First-principles data

| compound | space group | case | functional | remark | result |
|---|---|---|---|---|---|
| 4H-silicon carbide | P6₃mc, hexagonal | Oᵢ, 4H structure, charge state -2, electron-phonon scattering not included, defect density 1e20 cm^-3 | r2SCAN + T-matrix and Boltzmann transport | this method missed its lab check on dopants that give free carriers; the defect's scattering is probably a little low | lattice thermal conductivity at 300 K (perpendicular to c) 280 W/(m K); lattice thermal conductivity at 300 K (along c) 242 W/(m K) |
| a-In-Zn-O (cation ratio In:Zn = 1:3) | - | O atom (bonded to 2 In and 2 Zn; 3.54 Å from the defect) at interstitial H (charge -1; as H on metal; nearest metals Zn at 1.7 Å, In at 1.9 Å, Zn at 2.6 Å, Zn at 2.8 Å and Zn at 3.2 Å) | HSE06 on r2SCAN geometries | such values missed their lab check; a learned potential made the glass; usually not the lowest form at this charge | quadrupole coupling C_Q of ¹⁷O -1.99 MHz |
| sinoite (disilicon dinitride oxide) | - | Hᵢ, charge +1, C1 symmetry, local vibrational mode: the only one, mainly a stretch of N-H | PBEsol at r2SCAN's lattice | - | harmonic wavenumber 3144 cm-1 |
| methylated amorphous SiO₂ with 2.8 × 10¹⁴ Si-CH₃/cm² and 1.4 × 10¹⁴ OH/cm² (SiOCH model) | - | bis(ethylcyclopentadienyl)ruthenium adsorbed on a full inhibitor layer of 1,3-diisopropylimidazol-2-ylidene (bound by IiPr + H* → C9H17N2*; 0.7 per nm²), surface cell area 1.45 nm² | transition-state theory on optB88-vdW//r2SCAN+rVV10 | not checked against measurements; one patch of a glass that a learned potential made; the slab may have a lower form; with estimated vibrations | Arrhenius activation energy of molecular desorption (250 °C) 0.96 eV; log10 of the rate constant of molecular desorption in s⁻¹ (150 °C) 6.8; log10 of the rate constant of molecular desorption in s⁻¹ (250 °C) 9.0; log10 of the rate constant of molecular desorption in s⁻¹ (350 °C) 10.5 |
| ZnO (hexagonal, P63mc) with 6.25% Cd occupancy on the Zn site (2.6×10²¹ cm⁻³) | - | periodically doped with neutral impurities, r2SCAN cell parameters from before doping, excluding SOC | LAK on r2SCAN geometries | the same calculation in HSE06 missed its lab check | calculated change in the band gap on doping (between the host-like band edges) -0.118 eV |
| oxygen-vacancy–hydrogen complex near the interface of an amorphous HfO₂ film on amorphous InGa₃Zn₂O₈ | - | 2.0 angstroms inside the HfO₂ (amorphous) from interface 1 | HISS | one site in one model; not checked against measurements | binding energy (positive if bound) relative to a free H atom (charge +1 before and after) 3.60 eV |
| interstitial O in amorphous In-Ga-Zn oxide (In:Ga:Zn = 4:1:1) | - | at a site where it rests at charge 0 as a peroxide ion, with O bonded to In at 2.12 Å, In at 2.29 Å, and O bonded to Ga at 2.07 Å, In at 2.17 Å, In at 2.49 Å | DD-PBE0 | a learned potential made the glass; not checked against measurements, and a related check on crystals missed; a single hole may be bound too weakly; one site in one model; includes a lasting rearrangement of the glass | transition level below conduction band (-1/-2) 1.45 eV; transition level above valence band (-1/-2) 1.53 eV |
| monoclinic HfO2 | P21/c | Zr on Hf's site next to interstitial H, charge -1, atom: Zr with 1 H at 1.98 Å and 7 O at 2.07 to 2.35 Å, part of the defect | r2SCAN ΔSCF | such values missed their lab check, which had only other elements; less sure, as charge may have moved towards the hole | core-level Zr 3d binding-energy shift (relative to Zr on Hf's site at charge 0) -0.61 eV; final-state (screening) part of the Zr 3d shift (relative to Zr on Hf's site at charge 0) -0.17 eV |
| HfAl₂O₅ (amorphous) | - | one He atom, transition state for passage through the bottleneck of one cell (ring of 2 Al, 2 Hf and 4 O), centred 1.59 Å from the nearest atom of the undeformed glass, tightest contact He to O at 1.99 Å | r2SCAN+rVV10 | a learned potential made the glass | Bader charge of He -0.04 e; largest displacement of an atom of the glass 0.41 Å; strain energy of the glass 0.53 eV |
| neutral K atom interacting with a neutral Cr atom in vacuum | - | lowest-energy electronic solution found, head-on encounter, energy as ECM | scalar-relativistic r2SCAN | not checked against measurements | distance of closest approach (at 1 eV) 2.165 Å; distance of closest approach (at 3 eV) 1.859 Å; distance of closest approach (at 10 eV) 1.524 Å; distance of closest approach (at 30 eV) 1.235 Å; distance of closest approach (at 100 eV) 0.931 Å; distance of closest approach (at 300 eV) 0.703 Å |
| amorphous InGaZnO4 (cooled at 270 K/ps) | - | O atom (bonded to 1 In, 1 Ga and 2 Zn; 3.22 Å from the defect) at interstitial H (charge +1; as a hydroxyl; nearest metals Zn at 2.4 Å, Zn at 2.5 Å, Zn at 2.6 Å, Ga at 2.6 Å and In at 2.6 Å) | HSE06 on r2SCAN geometries | such values missed their lab check; a learned potential made the glass | quadrupole coupling C_Q of ¹⁷O 2.93 MHz |
| amorphous In-Ga-Zn oxide (In:Ga:Zn = 2:1:1) | - | In atom (with a share of the trapped electrons; neighbours O at 2.11, 2.17, 2.28, 2.40 and 2.44 Å; nearest metal Zn at 2.81 Å; 2.78 Å from the defect) at interstitial H (charge -1; as a hydroxyl; nearest metals Ga at 2.3 Å, Zn at 2.5 Å, In at 2.7 Å, In at 2.8 Å and Zn at 2.8 Å) | HSE06 on r2SCAN geometries | such values missed their lab check, which had only other elements; a learned potential made the glass; it may ionize in a larger cell; metals trap two of the electrons, and in HSE06 such forms are almost never as stable as charge +1; includes a lasting rearrangement of the glass | quadrupole coupling C_Q of ¹¹⁵In -273 MHz; field-gradient asymmetry η 0.49 |
| single Sb atom on S-deficient freestanding monolayer 1T-TiS₂, one S atom removed from the top surface | - | adsorption site on approach from below | r2SCAN+rVV10 | - | Bader charge of Sb 0.74 e; Hirshfeld moment of Sb 0.01 μB; net spin moment 2.99 μB; shortest Sb-S distance 2.44 Å; shortest Sb-Ti distance 2.95 Å |
| gallium(III) oxide | C2/m, monoclinic | β-gallia structure, lattice parameters b < c < a, monoclinic angle 104°, compressed in the [100] direction with transverse and shear stresses relaxed | RPBE | - | true compressive stress (at 10.8% compressive strain) 11.0 GPa; true compressive stress (at 12% compressive strain) 10.7 GPa; true compressive stress (at 14% compressive strain) 9.57 GPa |
| the gas-phase oxidative addition Pt(CH3)2(cod) + H2O → PtH(CH3)2(cod)(OH) | - | cod: 1,5-cyclooctadiene | transition-state theory with Eckart tunneling on r2SCAN-D4//ωB97X-D3(BJ) | the same calculation in ωB97M-V missed its lab check on rates; may be far slower at low pressure | log10 of the rate constant in cm³ molecule⁻¹ s⁻¹ (100 °C, high-pressure limit) -37.9; log10 of the rate constant in cm³ molecule⁻¹ s⁻¹ (200 °C, high-pressure limit) -32.7; log10 of the rate constant in cm³ molecule⁻¹ s⁻¹ (300 °C, high-pressure limit) -29.3; log10 of the rate constant in cm³ molecule⁻¹ s⁻¹ (400 °C, high-pressure limit) -26.9 |
| RuOF₄ adsorbate on Ru(0001) | - | - | optB88-vdW//rev-vdW-DF2 | the same calculation in rev-vdW-DF2 missed its lab check on binding energies | harmonic free energy of adsorption at 10 Pa (200 °C) -3.35 eV; harmonic free energy of adsorption at 10 Pa (300 °C) -3.08 eV; harmonic free energy of adsorption at 10 Pa (400 °C) -2.82 eV |
| non-crystalline Al₂O₃ with 7.2 surface OH groups per square nanometer | - | full inhibitor layer of (tert-butyl)(dimethylamino)dimethylsilane (bound by SiMe2(tBu)(NMe2) + H* → SiC6H15* + C2H7N), 1.11 nm² supercell, coverage of 1.8 molecules/nm² | r2SCAN+rVV10 | this method missed its lab check on layers' densities and losses; one patch of a glass that a learned potential made; the slab has a lower form; this layer may not form | mean reaction energy per molecule -1.26 eV; reaction energy of putting back the most weakly held molecule -1.22 eV |
| gas-phase ion-pair formation e⁻ + benzotriazole → C6H4N3⁺ (SMILES c1ccc2c(c1)[N]N=N2) + H⁻ + e⁻ | - | - | PBE0-D3(BJ)//ωB97X-D3(BJ) | not checked against measurements; a ground state's spin is unsure | thermochemical threshold energy at 0 K 13.08 eV |
| an O vacancy near the interface of La-doped HfO2/SiO2 on Si(001) | - | 4.8 Å into the amorphous HfO2 from interface 2, the first interface of SiO2 with HfO2, total charge +1, reaction: H in the O vacancy → the vacancy + H on a nearby anion | r2SCAN + harmonic transition-state theory | one path at one site in one model; only H's modes are counted; no tunnelling; not checked against measurements | kinetic isotope effect on the forward rate, hydrogen over deuterium (at 125 °C) 2.0; kinetic isotope effect on the forward rate, hydrogen over deuterium (at 400 °C) 1.6 |
| near-interface N dangling bond back-bonded to two Si for Si₃N₄ on polar GaN faces | - | 2.7 Å into the amorphous Si3N4 from interface 1, the Ga face, (0001), of GaN against Si3N4, total charge 0, reaction: N-H + H′2 → N-H′ + HH′ | r2SCAN+rVV10 | one path at one site in one model; the bonds that change differ from those named; not checked against measurements | reaction energy (final less initial state) -1.09 eV |
| Cu | Fm-3m | Al-Cl pair (Al on Cu's site and Cl on Cu's site), 108-site supercell, 5.10 Å apart, on lattice sites 5.05 Å apart, sharing 1 host neighbour | r²SCAN | this method missed its lab check on indium's pairs in Cu and Ag | binding energy (positive if they attract) 0.009 eV |
| (111) face of germanium capped with chlorine atoms | - | reaction PH3(g) + Cl* → PH2* + HCl(g) (exchange with a surface group; the two bonds swap partners) at a surface Ge atom, 1.25 nm² supercell | rev-vdW-DF2//r2SCAN+rVV10 | not checked against measurements | adsorption energy before reaction (negative if bound) -0.11 eV; reaction energy (from the separated reactants to the separated products) 0.09 eV; reaction energy (from the separated reactants to the adsorbed products, before desorption) -0.06 eV; desorption energy of the gaseous product 0.16 eV |
| zinc-blende boron phosphide | - | Siᵢ | r2SCAN with HSE06 band edges | a lower state may be missing; a further charge may be stable | highest stable charge 2 e; lowest stable charge 0.00 e |
| Si(OEt)4 adsorbed on amorphous Si3N4 with 4.3 NH2 and 4.3 NH per nm² | - | coverage 0.86 per nm², intact | r2SCAN+rVV10 | not checked against measurements; one small patch, and a learned potential made the glass; the surface is metastable, as it has a lower form | adsorption energy (negative if bound) -0.96 eV |